Computed values

Au adatom on Ta(110) by r2SCAN+rVV10 (remark: this method missed its lab check on barriers) -> lowest hopping diffusion barrier 0.414 eV
diamond cubic silicon, S_Si-Ni_i pair, net spin 0 μB at charge 0 and 1 μB at charge -1, in a metastable form at charge 0 by DD-r2SCAN (remark: it has rearranged away from the named sites; from an extrapolated curve; such barriers missed their lab check, and real ones can be far lower) -> E_b,n (classical, CC diagram, q = 0 before capture) 0.28 eV
amorphous In2O3, O atom (bonded to 4 In; 3.31 Å from the defect) at interstitial H (charge -1; as a hydroxyl; nearest metals In at 2.3 Å, In at 2.6 Å, In at 2.7 Å, In at 2.8 Å and In at 3.0 Å) by HSE06 on r2SCAN geometries (remark: such values missed their lab check; a learned potential made the glass; it may ionize in a larger cell; metals trap two of the electrons, and in HSE06 such forms are almost never as stable as charge +1; includes a lasting rearrangement of the glass) -> ¹⁷O NMR quadrupolar coupling parameter C_Q -1.35 MHz
Ti3P-type Nb3Si [P4_2/n] by rev-vdW-DF2 -> energy above this structure for a polymorph in space group I-4 0.034 eV atom⁻¹
gas-phase dissociative ionization e⁻ + Mo(MeCp)(CO)2 → Mo(MeCp)(CO)⁺ + CO + 2 e⁻ by r2SCAN-D4//ωB97X-D3(BJ) (remark: not checked against measurements) -> thermochemical reaction threshold ΔE(0 K) 8.66 eV
Σ19 (532)[-111] symmetric tilt grain boundary in fcc Cu by r2SCAN -> min. Cu-Cu interatomic distance, d_min 2.31 Å
reaction MgBr(OH)(g) → Mg(OH)(g) + Br(g) by CCSD(T)//ωB97X-D3(BJ) (remark: not checked against measurements) -> 0 K bond dissociation energy 4.18 eV
suspended 8-cation-layer-thick membrane cut parallel to the (010) plane of polar orthorhombic HfO2 (Pmn2_1), indexed on a 3.4 × 5.1 × 3.8 Å cell, bare by r2SCAN+rVV10 (remark: not checked against measurements; it may have no barrier to the lower form; only metastable) -> average bond length of 2-fold coordinated surface O 1.98 Å, mean Bader charge of 2-coordinate oxygen at the surface -1.24 e, average bond length of 4-fold coordinated surface O 2.21 Å, mean Bader charge of 4-coordinate oxygen at the surface -1.35 e
the aqueous conversion of [Mn(C2H3N3)(H2O)5]²⁺ (octahedral, sextet, ligand bound by 1 ring N, protonated at ring N) to [Mn(C2H3N3)(H2O)6]²⁺ (pentagonal bipyramidal, sextet, ligand bound by 1 ring N, protonated at ring N), balanced by liquid water; ligand, in any protonation state: 1,2,4-triazole by LC-ωPBE-D3(BJ)/SMD//B3LYP-D4 with no outer waters (remark: not checked against measurements) -> standard Gibbs energy difference (products − reactants) at 25 °C 28.9 kJ/mol
gas-phase dissociation c-C5F8 → C5F7 (SMILES F[C]1C(F)=C(F)C(F)(F)C1(F)F) + F, parent molecule: octafluorocyclopentene by PBE0-D3(BJ)//ωB97X-D3(BJ) (remark: not checked against measurements) -> 0 K bond dissociation energy 4.32 eV
diamond (carbon), H_i defect, charge -1, no free-carrier scattering, 1e20 defects/cm³ by PBEsol (partly with r2SCAN force constants) + T-matrix and Boltzmann transport (remark: the same calculation in r2SCAN missed its lab check on dopants that give free carriers; from a small supercell, whose images affect the defect strongly) -> κ_L reduction at 300 K 53 %, increase in thermal resistivity at 300 K 0.48 m K/kW
a Si dangling bond (backed by three Si) near the interface of Si2N2O on Si(001), 1.0 Å into the Si from interface 2, total charge +1, reaction: Si-H + H in a bond of the channel → bare Si + H2 by HISS (remark: one path at one site in one model; the H2 is bound to the site; the same calculation in HSE06 missed its lab check) -> TS energy vs. isolated DB⁰ + H2(g) + h⁺ at the Si VBM 0.36 eV, final-state energy relative to the isolated neutral dangling bond, gas-phase H2 and a hole at the Si VBM 0.00 eV
B substituting for Si at the coincidence interface of B20 CoSi(001) with Ti-terminated TiN(111), substituting for Si 1.0 Å from the interface plane, one solute atom per 1.15 nm², matched at 6:15 surface cells, rotated by 0°, TiN strained by 1.5% and -2.4% by r2SCAN (remark: not checked against measurements; an idealized interface, with no sites tried inside the TiN; the host has moments that may be an artifact; the interface was relaxed in a higher electronic state) -> bulk-to-segregation-site energy difference for the solute, substitutional in bulk CoSi as reference (negative = exothermic segregation) -0.41 eV
bare Ru(0001), reaction HfCp(NMe2)3 → Hf(C5H5)(NMe2)2* + NMe2* (HfCp(NMe2)3 = (cyclopentadienyl)tris(dimethylamido)hafnium) at a full inhibitor layer of bis(dimethylamino)dimethylsilane (bound by SiMe2(NMe2)2 → SiC6H17N2* + ½ H2; 1.9 per nm²), 1.57 nm² cell, gas at 10 Pa by transition-state theory on optB88-vdW//r2SCAN+rVV10 (remark: not checked against measurements; a product has no bond to the surface, and might desorb; an unconfirmed saddle; the inhibitors move aside, over an unknown barrier; the product can fall back, so it assumes a further step that takes 1 s; with estimated vibrations) -> log10 of the net rate per site in s⁻¹ at 150 °C, ignoring competing reactions -31.0, log10 of the net rate per site in s⁻¹ at 250 °C, ignoring competing reactions -26.5, log10 of the net rate per site in s⁻¹ at 350 °C, ignoring competing reactions -25.0
amorphous indium gallium zinc oxide with an atomic ratio of In:Ga:Zn = 1:2:1, O atom (bonded to 1 In, 1 Ga and 1 Zn; 3.68 Å from the defect) at an O vacancy (charge 0; the missing O was bonded to 1 In and 2 Ga; nearest metals In at 1.6 Å, Ga at 1.7 Å, Ga at 2.1 Å, Ga at 3.5 Å and Ga at 3.7 Å) by LAK on r2SCAN geometries (remark: such values missed their lab check; a learned potential made the glass; the sign means little, as η is near 1) -> ¹⁷O NMR quadrupolar coupling parameter C_Q -3.81 MHz
α-cristobalite SiO2(101) with a surface NH2 density of 4.9 nm⁻², butanethiol adsorbed, 1.63 nm² cell by transition-state theory on rev-vdW-DF2//r2SCAN+rVV10 (remark: not checked against measurements; the slab has a lower form; the surface is metastable, as it has a lower form) -> Arrhenius E_des for intact molecular desorption at 250 °C 0.48 eV, base-10 logarithm of the rate constant for desorption of the intact molecule in s⁻¹ at 150 °C 11.3, base-10 logarithm of the rate constant for desorption of the intact molecule in s⁻¹ at 250 °C 12.5